First-principles data

## LiNCO [R-3, No. 148]
DFT-PBEsol results
average volume per atom: 13 Å³ per atom

## ordered Ge0.5Si4.5C [Pmm2, No. 25], +0.8% uniaxial strain along [100]
DFT-r2SCAN results
longest C–X distance (X = first-shell neighbor): 2.070 Å
mean transverse normal strain: -0.194 %

## Cd3Pt4Li [I4/mmm, No. 139]
PET-OMAD-S (machine-learned potential) results
average volume per atom: 16 Å³ per atom

## ordered Hg0.5Zn0.5Te [P-4m2, No. 115], +1.5% biaxial strain in the (001) plane
DFT-r2SCAN results
cell length a: 4.538 Å
lattice parameter c: 6.258 Å
ρ_calc: 6.715 g/cm3
average nearest-neighbor distance: 2.719 Å
shortest center-to-vertex distance in the Hg coordination polyhedron: 2.837 Å
longest Hg–X distance (X = first-shell neighbor): 2.837 Å

## In2GaAl2N5 [I-4m2, No. 119]
PET-MAD-S 1.6 (machine-learned potential) results
formation energy: -0.8 eV/atom

## Ba2Ca2SiGeS8 [Pm, No. 6]
PET-MAD-S 1.6 (machine-learned potential) results
formation energy: -1.8 eV/atom

## Li6PO5Cl [F-43m, No. 216]
r2SCAN+D4 results
lowest ω_opt(Γ) (< 0 if imaginary): -103.1 cm^-1
ε_∞ (isotropic average): 2.601
zero-frequency electronic refractive index (directional average): 1.613
n_e − n_o: 0.000

## Y2BiSbS6 [Pm, No. 6]
DFT-r2SCAN results
remark: doubtful
static dielectric constant: 28